Ti2NbAl9 in #139, Hf on the Ti site, substituted fraction x = 1/8 by HSE12 => mean density of states in a window of roughly ±0.4 eV centred on EF 0.235 states/eV per atom
Ta8Co in #139 by HSE06 => mean density of states in a window of roughly ±0.4 eV centred on EF 0.754 states/eV per atom
Y5Ag2In in #140, Hg on the In site, substituted fraction x = 1/4 by PBEsol => substitution energy E_sub 0.09 eV
SrPb2F6 in #71, (110)-oriented surface, 10.1 Å thick film by LDA (remark: doubtful: it includes the strain energy of another functional's geometry) => E_surf 0.39 J/m2
TaMoAs2 in #164, (10-10)-oriented surface, 11.5 Å thick film by r2SCAN+SOC => E_surf 1.39 J/m2
BaSi2 in #191, Ca on the Ba site, substituted fraction x = 1/12 by PBEsol => mean density of states in a window of roughly ±0.4 eV centred on EF 0.534 states/eV per atom
Au2ZnAl2 in Pmmn by r2SCAN => average volume per atom 17.2 Å^3/atom
CdAs2 in #98, Sb on the As site, substituted fraction x = 1/16 by PBEsol => substitution energy E_sub 0.17 eV